According to DD-r2SCANH with spin-orbit coupling, 2H-barium nickelate (space group P6₃/mmc) has a theoretical band gap of 3.61 eV.
At the linear response in r2SCAN level, orthorhombic Ca₃Cu₄Si₄ (space group Immm) shows an electron-phonon coupling λ of 0.36.
At the DFT (r2SCAN) level, GaSi2P (space group R3m) shows a formation energy of -0.24 eV per atom.
In experiments on CaZnOS (P63mc), the density is 3.66 g/cm³ (hexagonal, calculated from lattice parameters). At the DFT (r2SCAN) level, CaZnOS (space group P63mc) shows a density of 3.70 g/cm³, an energy above competing phases of 8 meV/atom and a cohesive energy of 4.42 eV/atom.